Zr₂Zn₂Al₃In [Fmmm]
functional: PET-OMat-S (machine-learned potential)
volume: 17.8 Å³ per atom

Al₄P₂AsSb [P3m1]
functional: HSE06
volume: 23.1 Å³ per atom

TiFe₂Cr [P4/mmm]
functional: r²SCAN
remark: doubtful
density: 6.844 g/cm³
mean distance to the nearest neighbour: 2.528 Å
lattice constant a: 2.931 Å
lattice constant c: 5.974 Å
mean distance from the Fe site to its 13 nearest neighbours: 2.690 Å

PtAl₄ [R-3m]
functional: LAK
calculated band gap: 0.00 eV

Sn₂Ge₃S₂Te₃ [Cm]
functional: DD-r2SCANH
calculated smallest direct gap: 0.825 eV

BaAl2S4 [I422]
functional: PBEsol+SOC
remark: doubtful
hole mass (harmonic mean over directions): 0.823 m_e

SnPb₃C₂Ge₂ [Pmm2], ε_biax = -1.6% in the (001) plane
functional: PBEsol
remark: without LO-TO splitting
highest zone-center phonon: 488 cm⁻¹

Mn2CoAl [F-43m], -0.5% uniaxial strain along [001]
functional: PBEsol
remark: doubtful; without LO-TO splitting
highest zone-center phonon: 382 cm⁻¹

Ti₂VNi [P4/mmm]
functional: PBEsol
density of states within about 0.2 eV of the Fermi level: 1.108 states/eV per atom
mean Fermi velocity: 3.017 10⁵ m/s
shear modulus (Hill average): 46.42 GPa
Young's modulus (Hill average): 127.2 GPa
elastic constant C11: 199.1 GPa
elastic constant C12: 167.8 GPa

Mo₃S₄SeTe [Cm]
functional: HSE06+D3(BJ)
calculated band gap: 1.33 eV

Nb₃Mn₂Pd [P4/mmm]
functional: PBEsol
density of states within about 0.2 eV of the Fermi level: 0.574 states/eV per atom
shear modulus (Hill average): 80.51 GPa
Young's modulus (Hill average): 215.2 GPa
elastic constant C11: 386.2 GPa
elastic constant C12: 118.8 GPa
elastic constant C13: 154.6 GPa

half-Heusler TiIrAs [F-43m], at 8 GPa
functional: LDA
lowest optical phonon at the zone centre (negative if imaginary): 225.4 cm⁻¹

Tl2SnZn2Te4 [C2/m]
functional: PET-OMAD-S (machine-learned potential)
remark: without LO-TO splitting
highest zone-center phonon: 181 cm⁻¹

BiNbO₄ [C2/c], ε_biax = +2% in the (001) plane
functional: HSE06
lowest optical phonon at the zone centre (negative if imaginary): 36.00 cm⁻¹

Zn₃S₂Se [R3m], ε_biax = +1.5% in the (0001) plane
functional: r²SCAN
volume: 21.0 Å³ per atom

LuIn₃GaN₅ [R3m]
functional: r²SCAN
formation energy: -0.48 eV per atom

SrZrSeO₆ [P312]
functional: r²SCAN
hole mass (harmonic mean over directions): 4.771 m_e

Li₂YBiTe₄ [P2/m]
functional: PBEsol
hole mass (harmonic mean over directions): 0.257 m_e
shear modulus (Hill average): 20.82 GPa
Young's modulus (Hill average): 52.11 GPa
Poisson's ratio (Hill average): 0.251
longitudinal speed of sound in a polycrystal: 3.211 km/s

wurtzite-derived Zn₂PN₃
functional: B1WC
calculated smallest direct gap: 4.809 eV

TaNbAsN [Pc]
functional: HISS
volume: 16.0 Å³ per atom

AlB₄N₅ [I-4m2]
functional: HSE06
calculated band gap: 4.65 eV

LiNi₂P₂ [I4/mmm], under biaxial strain of +4.5% in the (001) plane, other dimensions fixed
functional: HSE06
remark: without LO-TO splitting
highest zone-center phonon: 415 cm⁻¹

In₄NP₂Bi [Pmm2]
functional: r²SCAN
remark: doubtful: differences from other cells or methods may come from unequal k-meshes, smearings or other settings
lowest optical phonon at the zone centre (negative if imaginary): 24.89 cm⁻¹

Ca₄AlCo₃O₁₀ [Cm]
functional: r²SCAN
density of states within about 0.4 eV of the Fermi level: 0.221 states/eV per atom
spin polarisation near the Fermi level: -46.59 %
largest spin moment on one atom: 2.804 μB
energy of mixing from Ca2Al2O5 and Ca2Co2O5 in the Ima2 structure: 3.146 meV/atom

SrMgZnN2 [I4mm]
functional: vdW-DF-cx
lowest optical phonon at the zone centre (negative if imaginary): -154.0 cm⁻¹

ScKTe2 [R3m]
functional: r²SCAN
formation energy: -1.38 eV per atom

MgZn₃Se₃Te [P3m1], under biaxial strain of +1% in the (11-20) plane, other dimensions fixed
functional: DD-r2SCANH
calculated band gap: 1.87 eV

AlB2N3 [Cm], at 8 GPa
functional: r2SCAN+rVV10
lattice constant a: 5.588 Å
lattice constant b: 2.611 Å
lattice constant c: 6.881 Å
density: 3.045 g/cm³
mean distance to the nearest neighbour: 1.524 Å
shortest distance from B to its first shell of neighbours: 1.464 Å

LuGaAl₂O₆ [R3m]
functional: MACE-MPA-0+D3(BJ) (machine-learned potential)
formation energy: -2.98 eV per atom

ZrTe [P4/nmm]
functional: vdW-DF3-opt1
lowest optical phonon at the zone centre (negative if imaginary): 65.49 cm⁻¹

ordered Mg₀.₅Zn₀.₅S [I-42d], +1% uniaxial deformation along [110]
functional: MS1
volume: 21.4 Å³ per atom

Ca3S2Se [P-3m1], -3.6% biaxial strain in the (10-10) plane, other dimensions held
functional: r2SCANh
calculated band gap: 2.94 eV